Calculated properties

1. MoW5 (P4/mmm, tetragonal), lattice fixed to that of Nb5Mo: HSE06 frequency of the lowest Γ-point optical mode (negative values denote imaginary frequencies) 85.50 cm^-1
2. K3O4F (I4/mmm): SevenNet-0 (machine-learned potential) volume per atom 18.8 Å³/atom
3. MgBaAsBr (P4/nmm, tetragonal), under biaxial strain of -1% in the (110) plane: PBEsol strain energy 1.312 meV per atom, mean in-plane normal stress in the tension-positive convention -0.756 GPa
4. Sc2AlGaN4 (R3m): RPA@r2SCAN formation energy per atom -1.39 eV atom⁻¹
5. TiMgN2 (R-3m, rhombohedral), under biaxial strain of +2% in the (0001) plane: HSE06 volume per atom 10.0 Å³/atom
6. Ga2Cu5Au (I4/mmm, tetragonal): MACE-MPA-0 (machine-learned potential) (remark: without LO-TO splitting) highest optical phonon frequency at Γ 219 cm^-1
7. NbTlNa2O4 (I-42m, tetragonal): HSE06+BSE lowest direct exciton binding energy 0.571 eV, lowest bright exciton energy 4.123 eV, BSE refractive index at 589 nm 2.184
8. wurtzite-derived Mg2PN3: TM computed minimum direct band gap 4.398 eV